Simulation summary

Compound; Space group; Case; Theory; Remark; Result
Sr2NiCoO6; P4/mmm; -; PBEsol; -; net magnetic moment μ 0.4 μB/atom
Pb3HfTi2Se9; Cmmm; -; SevenNet-l3i5 (machine-learned potential); -; min. optical phonon freq. at Γ (imag. as negative) -85.89 cm-1
Ruddlesden-Popper Sr2TiO4; I4/mmm; at 2 GPa; PBEsol; doubtful; electron effective mass 0.58 mₑ
ordered Zr0.25Hf0.75Si; Pm; constrained to the ZrTi3Si4 lattice; r2SCAN; -; mean density of states in a window of roughly ±0.2 eV centred on EF 0.202 states/eV per atom
FeSbAs; Pmn21; -1% biaxial strain in the (001) plane; PBE; -; min. optical phonon freq. at Γ (imag. as negative) 92.93 cm-1
Cd2ZnSe3; Imm2; on the lattice of Cd2ZnS3; r2SCAN; -; electron effective mass 0.12 mₑ
CoSe; P6_3/mmc; uniaxial strain ε = +1.5% along [0001]; LDA; doubtful; average Fermi velocity 3.179 10⁵ m/s
Cu2GaInO4; P-3m1; -; PBEsol; doubtful; ⟨ε∞⟩ 5.723
CuCrS2; R3m; +1% biaxial strain in the (0001) plane; LDA; -; net magnetic moment μ 0.8 μB/atom
K3YNi2O6; Pnnm; -; PBE+U; -; average volume per atom 19 Å^3/atom
Hf2TiVO8; P2; -; PBEsol; -; formation enthalpy -3.2 eV atom⁻¹
Rb2PtCl4; P4/mmm; +3% uniaxial strain along [110]; PBE; -; computed energy band gap 2.0 eV